DFT results

ordered Mg0.75Zn0.25O (space group Cm), (010) face, 4.9 Å thick by HISS (remark: doubtful: it includes the strain energy of another functional's geometry) => specific surface energy 1.44 J m-2